Calculated properties

formula & space group & system & functional & formation energy [eV per atom] \\
\hline
orthorhombic La₃GaOS₅ & #62 & - & r2SCAN meta-GGA & -2.36 \\
rhombohedral Al₇Ge₂P₇ & #160 & - & r2SCAN+rVV10 & -0.55 \\
cubic MgIn₃Te₄ & #221 & - & r2SCAN+rVV10 & -0.52 \\
cubic Hf₈C₃N₅ & #229 & ISPIN = 1 & r2SCAN meta-GGA & -1.65 \\
trigonal Mg₅TeSe₃S & #156 & - & r2SCAN meta-GGA & -1.38 \\
tetragonal CsIn₂Te₄ & #97 & - & r2SCAN+rVV10 & -0.53 \\
(H3O)PbFe5(HSO4)6(SO4)6 & P1 & - & r2SCAN+U+rVV10 & -1.46 \\
WSiO5 & P4/n & - & r2SCAN+U+rVV10 & -2.56 \\
monoclinic Ta₁₄W₆AsS₃₉ & #6 & - & r2SCAN+rVV10 & -1.08 \\
Mg5FeO6 & C2/m & - & r2SCAN+U & -2.77 \\
tetragonal MgBeS₂ & #122 & - & HSE06 hybrid DFT & -1.33 \\
ScNiB3 & P3m1 & - & r2SCAN meta-GGA & -0.56 \\
triclinic Ca₁₆La₇BeSb₈O₄₈ & #1 & - & r2SCAN meta-GGA & -2.79 \\
Ge3SiO8 & P21/c & - & HSEsol & -2.08 \\
tetragonal HgCdSi₂As₄ & #82 & - & r2SCAN meta-GGA & -0.12 \\
orthorhombic LiIr₃O₆ & #58 & - & r2SCAN meta-GGA & -0.99 \\